diyttrium carbide (Cmcm, No. 63) was studied in DFT-PBEsol, where its density of states within about 0.2 eV of the Fermi level equals 0.925 states/eV per atom and its energy relative to the R-3m structure equals 89.04 meV/atom. Pt7Ni2 (P-31m, No. 162) (+2.4% biaxial strain in the (11-20) plane) was studied in PBEsol+SOC, where its density of states within about 0.2 eV of the Fermi level equals 1.678 states/eV per atom, its largest spin moment on one atom equals 0.802 μB and its largest orbital moment on one atom, in size equals 0.084 μB. PtZn2 (I4/mmm, No. 139) (on the lattice of PtAu2) was studied in AM05, where its density of states within about 0.2 eV of the Fermi level equals 0.350 states/eV per atom. Within SCAN, Sc3NiCu2 (P4/mmm, No. 123) is found to have a density of states within about 0.2 eV of the Fermi level of 0.662 states/eV per atom. TiMoCo2 (Cmmm, No. 65) was studied in WC, where its density of states within about 0.2 eV of the Fermi level equals 1.079 states/eV per atom and its mean Fermi velocity equals 3.353 10⁵ m/s. Within HISS, CdY2Ag (P4/mmm, No. 123) (-1.2% biaxial strain in the (001) plane) is found to have a density of states within about 0.2 eV of the Fermi level of 0.598 states/eV per atom, a mean Fermi velocity of 5.251 10⁵ m/s, an energy relative to the unstrained cell of 2.903 meV/atom and a mean in-plane stress, positive in tension of -1.171 GPa. Within HSE12s, Rh2ZnGe (P4/mmm, No. 123) is found to have a density of states within about 0.2 eV of the Fermi level of 0.298 states/eV per atom and a mean Fermi velocity of 5.553 10⁵ m/s. ScGeS (P4/nmm, No. 129) (on the lattice of YGeS) was studied in DFT-r2SCAN, where its density of states within about 0.2 eV of the Fermi level equals 0.349 states/eV per atom, its Drude plasma energy (mean over directions) equals 5.330 eV, its Drude plasma energy (in the basal plane) equals 6.447 eV, its Drude plasma energy (along c) equals 1.452 eV, its resistivity times mean free path, ρλ (mean over directions) equals 16.25 10⁻¹⁶ Ω m² and its resistivity times mean free path, ρλ (in the basal plane) equals 11.42 10⁻¹⁶ Ω m². IrPd2Zn (I4/mmm, No. 139) was studied in DFT-PBEsol, where its density of states within about 0.2 eV of the Fermi level equals 1.197 states/eV per atom, its mean Fermi velocity equals 2.112 10⁵ m/s, its shear modulus (Hill average) equals 71.29 GPa, its Young's modulus (Hill average) equals 193.1 GPa, its elastic constant C11 equals 278.6 GPa and its elastic constant C12 equals 186.2 GPa. Within DFT-r2SCAN, Li3Ga (Fm-3m) (-3.6% biaxial strain in the (110) plane) is found to have a density of states within about 0.2 eV of the Fermi level of 0.358 states/eV per atom, a mean Fermi velocity of 8.752 10⁵ m/s, an energy relative to the unstrained cell of 9.435 meV/atom and a mean in-plane stress, positive in tension of -2.928 GPa. Within BLYP, NaZr2PTe2 (R-3m) is found to have a density of states within about 0.2 eV of the Fermi level of 0.303 states/eV per atom. SnGe4C (I-4m2, No. 119) was studied in DFT-PBEsol (remark: doubtful: the average over energy may be far from the value at the Fermi level itself, and can even change the other way), where its density of states within about 0.2 eV of the Fermi level equals 0.247 states/eV per atom. B8 aluminum arsenide (+1.2% biaxial strain in the (0001) plane) was studied in DFT-r2SCAN, where its density of states within about 0.2 eV of the Fermi level equals 0.133 states/eV per atom, its energy relative to the unstrained cell equals 2.885 meV/atom and its mean in-plane stress, positive in tension equals 2.211 GPa. Within DFT-r2SCAN, MoGeO2 (R-3m, No. 166) (-1% uniaxial strain along [11-20]) (remark: doubtful) is found to have a density of states within about 0.2 eV of the Fermi level of 0.326 states/eV per atom. Within DFT-HSE06, TaPtCoAl (P4mm, No. 99) is found to have a density of states within about 0.2 eV of the Fermi level of 0.223 states/eV per atom and a mean Fermi velocity of 6.391 10⁵ m/s. Ru2NiAl3 (P4/mmm, No. 123) was studied in optB88-vdW, where its density of states within about 0.2 eV of the Fermi level equals 0.581 states/eV per atom. VCuNi (P-6m2, No. 187) (on the lattice of VPtNi) was studied in DFT (LDA), where its density of states within about 0.2 eV of the Fermi level equals 1.015 states/eV per atom and its mean Fermi velocity equals 2.640 10⁵ m/s. Within DFT-HSE06, TiZr2Si2 (P4/mbm, No. 127) (on the lattice of TiTa2Si2) is found to have a density of states within about 0.2 eV of the Fermi level of 0.662 states/eV per atom. Within AM05, AgAl3 (C2/c) (on the lattice of CuAl3) is found to have a density of states within about 0.2 eV of the Fermi level of 0.347 states/eV per atom. trinickel silicide (P6_3/mmc, No. 194) was studied in DFT-PBEsol, where its density of states within about 0.2 eV of the Fermi level equals 0.602 states/eV per atom. Within DFT (LDA), TaCu2Al3 (P4mm) is found to have a density of states within about 0.2 eV of the Fermi level of 0.463 states/eV per atom. Within BLYP, CaNiGa6 (P4/mmm, No. 123) is found to have a density of states within about 0.2 eV of the Fermi level of 0.287 states/eV per atom. Within TM, Pt6Al2B (Fm-3m, No. 225) (on the lattice of Rh6Al2B) is found to have a density of states within about 0.2 eV of the Fermi level of 0.412 states/eV per atom. NbTi3Ge2 (I4mm, No. 107) was studied in WC, where its density of states within about 0.2 eV of the Fermi level equals 0.788 states/eV per atom. CaZrBi2 (R-3m, No. 166) (-2.4% uniaxial strain along [1-100]) was studied in DFT-HSE06, where its density of states within about 0.2 eV of the Fermi level equals 0.192 states/eV per atom, its mean Fermi velocity equals 6.503 10⁵ m/s, its energy relative to the unstrained cell equals 3.040 meV/atom and its uniaxial stress, positive in tension equals -1.373 GPa. Within rev-vdW-DF2, RhCuAl3 (I4mm, No. 107) (on the lattice of AgCuAl3) is found to have a density of states within about 0.2 eV of the Fermi level of 0.372 states/eV per atom. Sc4ZrO4 (I4/m, No. 87) was studied in DFT (LDA), where its density of states within about 0.2 eV of the Fermi level equals 0.457 states/eV per atom. Sc3CuNi2 (P4/mmm, No. 123) was studied in r2SCAN+rVV10, where its density of states within about 0.2 eV of the Fermi level equals 0.650 states/eV per atom. Within r2SCAN+rVV10, NiBiIn4 (P4/mmm) is found to have a density of states within about 0.2 eV of the Fermi level of 0.394 states/eV per atom. YbNi4Cd (F-43m, No. 216) (-3% biaxial strain in the (111) plane) was studied in HISS, where its density of states within about 0.2 eV of the Fermi level equals 0.465 states/eV per atom, its energy relative to the unstrained cell equals 18.95 meV/atom and its mean in-plane stress, positive in tension equals -7.842 GPa. Sr2IrZn (R3m, No. 160) was studied in DFT-r2SCAN, where its density of states within about 0.2 eV of the Fermi level equals 0.708 states/eV per atom, its Drude plasma energy (mean over directions) equals 3.804 eV, its Drude plasma energy (in the basal plane) equals 3.799 eV, its Drude plasma energy (along c) equals 3.816 eV, its resistivity times mean free path, ρλ (mean over directions) equals 16.51 10⁻¹⁶ Ω m² and its resistivity times mean free path, ρλ (in the basal plane) equals 17.17 10⁻¹⁶ Ω m². Zr5Cd (P4/mmm) was studied in WC, where its density of states within about 0.2 eV of the Fermi level equals 1.177 states/eV per atom.